r²SCAN run on Gd3BiO6 [No. 148] finished: maximum local moment m_max = 6.86 μB, J_s = 0.00 T, E(lowest non-FM order) − E(FM) = -4 meV per magnetic atom
r²SCAN run on Mn2Ga2S5 [No. 164] finished: maximum local moment m_max = 4.27 μB, J_s = 0.00 T, E(lowest non-FM order) − E(FM) = -57 meV per magnetic atom